DFT results

## C$_3$H$_3$O$_3$N$_7$ (No. 2), (010) slab
r2SCAN+rVV10 results
E$_{vac}$ − E$_{VBM}$: 6.1 eV